RPBE+D3 gives ordered Ga0.75Al0.25As (Amm2) a volume of 23.3 Å³/atom.
PBEsol gives ordered Nb0.75Ta0.25O2 (C222) ([100], [001] shear strain component = +0.75%) a mean distance to the nearest neighbour of 1.988 Å, a shortest distance from O to its first shell of neighbours of 1.958 Å and a longest distance from O to its first shell of neighbours of 2.212 Å.
PET-OMat-S (machine-learned potential) gives AlC2GaSc6 (P4/mmm) a lowest optical phonon at the zone centre (negative if imaginary) of 119.7 cm⁻¹.
PBE gives C6Co22Mg (Fm-3m) a magnetic moment of 0.87 μB/atom.